{"formula": "4H-SiC", "case": "B_{Si} center, 4H polytype, Si(h) site, q = -1, no phonon-carrier scattering, defect concentration 1×10²⁰ cm⁻³, T = 300 K, RTA", "xc": "PBEsol (partly with r2SCAN force constants) + T-matrix and Boltzmann transport", "remark": "the same calculation in r2SCAN missed its lab check on dopants that give free carriers; the defect's scattering is probably a little low", "phonon frequency at 50% thermal conductivity accumulation [THz]": 4.3, "phonon mean free path at 50% cumulative thermal conductivity [nm]": 1000}
{"formula": "Br in place of one Si atom 4.2 Å below the Si-terminated TaSi2(10-12) surface", "xc": "BEEF-vdW on rescaled rev-vdW-DF2 geometries", "remark": "the same calculation in rev-vdW-DF2 missed its lab check on pure metals", "substitutional formation energy E_f (μ_Br from gaseous HBr minus 1/2 H2, μ_Si from bulk solid Si) [eV]": 3.77}
{"formula": "gaseous Mo(NtBu)Me⁻", "case": "triplet, anion of: (tert-butylimido)(methyl)molybdenum", "xc": "ωB97X-D3(BJ)", "Mo partial atomic charge (Hirshfeld) [e]": -0.04, "NtBu Hirshfeld charge [e]": -0.53, "sum of Hirshfeld atomic charges over the CH3 ligand [e]": -0.42, "Hirshfeld spin on Mo": 2.06, "net spin on the NC(CH₃)₃ ligand by Hirshfeld partitioning": -0.08, "CH3 spin population (Hirshfeld)": 0.02}
{"formula": "formation of [Si(C3H2O4)(OH)3]⁻ and H2O from [SiO(OH)3]⁻ and C3H4O4 in aqueous media", "case": "ligand, in any protonation state: malonate", "xc": "PBE0-D3(BJ)/SMD//B3LYP-D4 with no outer waters", "remark": "not checked against measurements, and ωB97M-V/SMD's mean absolute error on binding constants is 8.1 log units", "logarithm of the equilibrium constant (log_10 K) at 25 °C": 6.4}
{"formula": "β-Si3N4(0001) with 6.0 OH/nm² and 6.0 NH/nm²", "case": "bis(ethylcyclopentadienyl)ruthenium adsorbed on a full inhibitor layer of (dimethylamino)trimethylsilane (bound by SiMe3(NMe2) + H* → SiC3H9* + C2H7N; 2.0 per nm²), less one molecule per cell,, 1.50 nm² supercell", "xc": "transition-state theory on r2SCAN+rVV10", "remark": "not checked against measurements; the slab has a lower form; with estimated vibrations", "E_a(molecular desorption, 250 °C) in the Arrhenius rate law [eV]": 1.00, "log10 of the pre-exponential factor for molecular desorption in s⁻¹ at 250 °C": 18.2, "150 °C rate constant for desorption as the intact molecule, as log10(k/s⁻¹)": 6.3, "250 °C rate constant for desorption as the intact molecule, as log10(k/s⁻¹)": 8.6, "350 °C rate constant for desorption as the intact molecule, as log10(k/s⁻¹)": 10.1}
{"formula": "H-terminated Si(001)-(2×1) under −3.0% in-plane strain", "case": "reaction Ge2H6(g) + H* → GeH3* + GeH4(g) (exchange with a surface group; the two bonds swap partners) at a surface Si atom, 2.22 nm² surface cell", "xc": "transition-state theory on ωB97M-V//r2SCAN+rVV10 with a CCSD(T) cluster correction", "remark": "not checked against measurements; a lower path may exist", "log10 k (s⁻¹) for barrier crossing from the adsorbed state, 800 °C": -1.0, "log10 k (s⁻¹) for barrier crossing from the adsorbed state, 1000 °C": 1.3}
{"formula": "the reaction Al(CH3)3Cl* + WCl5* → Al(CH3)2Cl* + W(CH3)Cl5* on W(110)", "xc": "harmonic transition-state theory on r2SCAN+rVV10//rev-vdW-DF2", "remark": "the same calculation in rev-vdW-DF2 missed its lab check on barriers; a bond is so stretched that an adsorbate may be little more than its pieces; the path may not begin at the reactant's pose; only an estimate, as no saddle converged", "log10 of the forward rate constant in s⁻¹ at 200 °C, per site at unit coverages": -21.0, "log10 of the forward rate constant in s⁻¹ at 300 °C, per site at unit coverages": -14.9, "log10 of the forward rate constant in s⁻¹ at 400 °C, per site at unit coverages": -10.6}
{"formula": "individual Cr atom on a free-standing 1H-TaS2 monolayer in which O occupies one S site of the upper S plane", "case": "in its adsorbed configuration, reached from the upper face", "xc": "rev-vdW-DF2", "atoms-in-molecules (AIM) charge on Cr [e]": 0.96, "nearest-neighbour Cr–O distance [Å]": 1.89, "nearest-neighbour Cr–S distance [Å]": 2.22, "nearest-neighbour Cr–Ta distance [Å]": 2.72}
{"formula": "a 4-layer stack of GaSe in AbbA BccB AbbA BccB stacking", "case": "sites lettered from the bottom, anions in capitals", "xc": "rev-vdW-DF2 with spin-orbit coupling", "remark": "not checked against measurements", "VB maximum position w.r.t. the vacuum above the slab (at 0.11 of the Γ→K segment) [eV]": -5.414, "share of the VBM partial charge density in layer 1 from the bottom [%]": 15, "share of the VBM partial charge density in layer 2 from the bottom [%]": 35, "share of the VBM partial charge density in layer 3 from the bottom [%]": 35, "share of the VBM partial charge density in layer 4 from the bottom [%]": 15, "E_CBM(Γ) − E_vac (top side) [eV]": -4.410}
{"formula": "InGaZnO4 (amorphous, low density, 4.75 g/cm³)", "case": "O atom (bonded to 3 In; 3.70 Å from the defect) at interstitial H (charge -1; as H on metal; nearest metals Ga at 1.6 Å, In at 2.6 Å, Zn at 2.7 Å, In at 3.4 Å and Ga at 3.6 Å)", "xc": "r2SCAN meta-GGA", "remark": "such values missed their lab check; a learned potential made the glass; usually not the lowest form at this charge", "¹⁷O quadrupole coupling C_Q (eQV_zz/h) [MHz]": 5.09, "quadrupole asymmetry parameter η": 0.42}
{"formula": "gas-phase dissociative ionization e⁻ + FeCp(NH2) → Fe(NH2) + Cp⁺ + 2 e⁻", "xc": "r2SCAN-D4//ωB97X-D3(BJ)", "remark": "not checked against measurements; a ground state's spin is unsure", "minimum energy thermochemically required for the reaction at 0 K [eV]": 11.85}
{"formula": "GaAs", "sg": "F-43m", "case": "As on Ga's site at the antiphase boundary on (110), after sliding sideways from the ideal structure, charge 0", "xc": "HSE06 on r2SCAN geometries (VASP)", "remark": "not checked against measurements; the reference site may not be converged", "E_seg at the site nearest the fault plane, negative for binding [eV]": -0.415}
{"formula": "fcc Li", "xc": "r2SCAN meta-GGA", "cell length a [Å]": 4.3806, "measured": "a = 4.4 Å (fcc A1, cold-worked at 78 K)"}
{"formula": "AlCu3", "sg": "Pmmn, orthorhombic", "case": "copper–aluminum divacancy, with b the longer of the a and b axes", "xc": "PBEsol + transition-state theory with r2SCAN vibrations", "remark": "the same calculation in r2SCAN missed its lab check on diffusion in compounds; its lowest form is 2 × Cu vacancy plus Cu on Al's site; a lower path may exist", "lg D of the migrating defect in the [010] direction (b axis), D in cm² s⁻¹, 300 °C": -11.7}
{"formula": "bare TiN(100)", "case": "C atom (bonded to 3 H and C) of intact adsorbed Si(nPr)Cl3, coverage 0.86 per nm²", "xc": "r2SCAN on r2SCAN+rVV10 geometries", "remark": "at best metastable, as a reacted form is lower; a bond of the surface opens", "ground-state q_Bader(C) [e]": 0.09}
{"formula": "ZnO", "sg": "P63mc, hexagonal", "case": "(0001) Shockley partial with b = 1/3⟨1-100⟩ and 90° character, slip vector 1/3⟨1-100⟩, slip plane (0001), line sense along ⟨11-20⟩, minimum-energy core found, arrayed dipoles with a core-to-core spacing of 15 Å", "xc": "r2SCAN meta-GGA", "remark": "not checked against measurements; the cell has little or no gap, so it may not be converged", "θ_min at the O core [deg]": 94, "widest bond angle at the oxygen core [deg]": 131}